{"formula": "monoclinic Cr₅Te₈", "sg": "C2/m, No. 12", "xc": "HSEsol", "maximum site-projected spin moment [μ_B]": 3.467}